Computed values

Sc2Mg3Hg3 in R3m, #160 by r2SCAN -> shear modulus 33 GPa, Young's modulus 84 GPa